Computed values

| compound | case | functional | remark | result |
|---|---|---|---|---|
| fluorine-on-oxygen substitutional defect in amorphous indium-gallium-zinc oxide (In:Ga:Zn molar ratio of 2:3:1) | mean over sites | HSE06 (relaxed in HSE06) + transition-state theory with r²SCAN prefactors | a learned potential made the glass; not checked against measurements; a lower hop is often missed; one hop doesn't show how mobile it is | log₁₀(k/s⁻¹) for the lowest-barrier F hop to another site, q = +1, 100 °C -8.4; log₁₀(k/s⁻¹) for the lowest-barrier F hop to another site, q = +1, 250 °C -2.2; log₁₀(k/s⁻¹) for the lowest-barrier F hop to another site, q = +1, 400 °C 1.1 |
| α-AlF3(01-12) at its fivefold site | ligand transfer F* + Zn(C2H5)2 → C2H5* + ZnF(C2H5), which hands C2H5 to a top Al atom (originally bonded to 5 F), 1.92 nm² cell | ωB97M-V//r²SCAN+rVV10 | not checked against measurements; the product has a lower form | ΔE (separated reactants → separated products) 1.69 eV; reaction energy of the product desorption step 2.41 eV |